DFT results

HSE06 gives interstitial Ti in monoclinic HfO2 (P21/c) (net spin 1 μB at charge +3 and 0 μB at charge +2) (remark: the spin is unsure; the host also self-traps holes; such values missed their lab check) an emission width at 0 K (hole capture at charge +2) of 0.46 eV.